Simulation summary

Calculations on a neutral Sr vacancy in Sr2HfRuO6 (I4/m) (30-atom cell) with DFT-PBE (remark: doubtful) yield a density of states within about 0.4 eV of the Fermi energy of 0.550 states/eV per atom, a net magnetic moment of the simulation cell (spin only) of 0.000 μB and a largest atomic spin magnetic moment of 0.001 μB.
With DFT-PBEsol, we obtain for Y2PCl3 (P4/mmm) a lattice parameter a of 5.471 Å, a cell length c of 5.230 Å, a density of 3.342 g/cm³, a mean nearest-neighbour distance of 2.655 Å and an average bond length from Cl to its 2 closest atoms of 2.655 Å.
Calculations on Ti₂NbN₃ (001) (No. 139) (d_slab = 6.4 Å) with r²SCAN+rVV10 yield a workfunction of 3.04 eV.
Calculations on a neutral P vacancy (next to 3 Al and 1 Ga) in GaAl6BP8 (P-42m) (32-atom cell) with DFT (LDA) (remark: doubtful) yield a calculated largest gap near E_F of 0.467 eV.